Simulation summary

| formula | symmetry | case | functional | remark | result |
|---|---|---|---|---|---|
| Zn2SSe | Pm | neutral V(S) defect (site 2 of 4), periodic cell with 32 atoms | GGA-PBEsol | - | calculated width of the largest electronic gap close to EF 1.054 eV; calculated HOMO-LUMO energy gap ΔEHL 1.054 eV |
| AgGaP2S6 | C2 | - | r²SCAN | - | electron effective mass 0.41 m_0 |
| BeZnGe2As4 | I-42m | - | PET-MAD-S 1.6 (machine-learned potential) | - | bulk modulus B 67 GPa |
| K4ZnBi2 | C2221 | Te substituting for Bi, 1 in 8 | PET-MAD-S 1.6 (machine-learned potential) | - | energy of substitution -1.27 eV |
| ZrTi5C6 | C2/m | neutral C vacancy (site 1 of 2), 36-atom cell, from the pure elements | PET-MAD-S 1.6 (machine-learned potential) | - | energy of formation 0.68 eV |
| Y4Ir2Pd | R-3m | (10-11) surface, 4.1 Å film | r²SCAN+D3(BJ)-ATM | - | WF 2.35 eV |
| EuAu2Ge2 | I4/mmm | (100) surface, 4.4 Å thick layer | r²SCAN | doubtful: it includes the strain energy of another functional's geometry | γ_surf 0.87 J m-2 |
| Ca3Pt2In3 | P-62m | - | optB88-vdW | - | mean density of states in a window of roughly ±0.2 eV centred on EF 0.560 states/eV per atom |
| U2O2Cl5 | Cmmm | - | r²SCAN | - | atomic volume 26.8 A^3/atom |
| Ti2OF5 | Imm2 | S(O) defect, 1/4 substitution | optB88-vdW | - | mean density of states in a window of roughly ±0.4 eV centred on EF 0.434 states/eV per atom; near-EF spin polarization 59.93 %; cell spin magnetic moment 3.973 μB; largest on-site spin moment 0.517 μB |
| Ge2Si10H3 | - | two-dimensional (2D) nanosheet | TM | - | E_vac − E_CBM 3.86 eV |
| Li2SeI6 | R-3 | two-dimensional (2D) nanosheet, N = 2 layers | PBEsol+D3(BJ) | - | valence band maximum below the vacuum level 6.16 eV |